{"compound": "alpha-RhBi2", "system": "electrons in the conduction band", "method": "HSE06 with spin–orbit coupling", "thermopower S with 1e+18 carriers/cm³ at 600 K [μV/K]": 14, "thermopower S with 1e+19 carriers/cm³ at 600 K [μV/K]": 10, "thermopower S with 1e+20 carriers/cm³ at 600 K [μV/K]": -33, "thermopower S with 1e+21 carriers/cm³ at 600 K [μV/K]": -77}
{"compound": "ZnTe", "space_group": "P63mc", "system": "electrons", "method": "r2SCAN with spin–orbit coupling", "thermopower S with 1e+18 carriers/cm³ at 600 K [μV/K]": -322, "thermopower S with 1e+19 carriers/cm³ at 600 K [μV/K]": -158, "thermopower S with 1e+20 carriers/cm³ at 600 K [μV/K]": -122}
{"compound": "clinopyroxene NaScGe2O6", "system": "electrons in the conduction band", "method": "r2SCAN with spin–orbit coupling", "thermopower S with 1e+18 carriers/cm³ at 600 K [μV/K]": -493, "thermopower S with 1e+19 carriers/cm³ at 600 K [μV/K]": -298, "thermopower S with 1e+20 carriers/cm³ at 600 K [μV/K]": -125}
{"compound": "orthorhombic Ba2In2O5", "system": "electrons in the conduction band", "method": "HSE06 with spin–orbit coupling", "thermopower S with 1e+18 carriers/cm³ at 600 K [μV/K]": -423, "thermopower S with 1e+19 carriers/cm³ at 600 K [μV/K]": -231, "thermopower S with 1e+20 carriers/cm³ at 600 K [μV/K]": -80}